Simulation summary

compound & space group & case & method & remark & ΔE$_{f}$ [eV per atom] \\
\hline
Mo$_{2}$Zr$_{5}$ & #139 & - & PET-OMat-S (machine-learned potential) & - & 0.01 \\
Sn$_{4}$In$_{4}$SbAs$_{3}$ & #215 & - & HSE06 & doubtful: it includes the strain energy of another functional's geometry & 0.26 \\
Co8Al & I4/mmm & spins ferromagnetic & mBEEF & doubtful: it includes the strain energy of another functional's geometry & -0.19 \\
Cd3Zn5S4Se4 & P3m1 & - & LDA & doubtful: it includes the strain energy of another functional's geometry & -0.64 \\
In$_{9}$AgNi$_{5}$ & #157 & - & r²SCAN+rVV10 & - & -0.18 \\
Al$_{3}$Co$_{3}$MoW & #25 & - & SevenNet-0 (machine-learned potential) & - & -0.24 \\
Ta2NbS6 & P-31m & - & MACE-MPA-0 (machine-learned potential) & doubtful: it includes the strain energy of another functional's geometry & -1.01 \\
Ni$_{3}$PdFeCu$_{3}$ & #99 & - & HSE06 & doubtful: the cell isn't fully relaxed & -0.05 \\
Mg2NiLi & Fm-3m & - & MACE-MPA-0 (machine-learned potential) & - & -0.12 \\
TiCu$_{2}$K$_{2}$Se$_{4}$ & #21 & - & LDA & doubtful: it includes the strain energy of another functional's geometry & -0.94 \\
CsRb2I3Br6 & C2/m & - & rSCAN & doubtful: it includes the strain energy of another functional's geometry & -1.20 \\
Au3TaTe4 & P-42m & - & r²SCAN & - & -0.09 \\
Co$_{4}$SiGe & #26 & - & PBEsol & - & -0.37 \\
NdAlSi2 & P-3m1 & - & MACE-MPA-0 (machine-learned potential) & - & -0.48 \\
Ru$_{3}$Ge & #194 & - & r²SCAN & - & 0.14 \\
In$_{2}$RhV$_{5}$ & #115 & - & MS2 & doubtful: it includes the strain energy of another functional's geometry & -0.06 \\